Task: estimate the HSE06 result for Zr3Ni3Bi4 (I-43d).
Answer: theoretical min. direct gap 0.86 eV, theoretical band gap including spin-orbit coupling 0.47 eV and theoretical minimum direct band gap with spin-orbit coupling 0.69 eV

Task: estimate the r2SCAN result for the calcium lanthanum ruthenium oxide Ca2LaRuO6 (No. 2).
Answer: mean atoms-in-molecules (AIM) basin volume for Ca 11.7 Å³, mean atoms-in-molecules (AIM) basin volume for La 17.9 Å³, mean atoms-in-molecules (AIM) basin volume for Ru 9.7 Å³ and mean atoms-in-molecules (AIM) basin volume for O 13.6 Å³